First-principles data

[1-10]-axis Σ11 (113) symmetric tilt CSL boundary with manganese solute atoms in body-centred cubic molybdenum, substituted for Mo, areal solute concentration 1.01 atoms/nm² by r²SCAN => nearest-neighbour Mn–Mo spacing (minimum) 2.41 Å, q_Bader(Mn solute) -0.14 e, change in grain boundary normal expansion with respect to the clean boundary -0.04 Å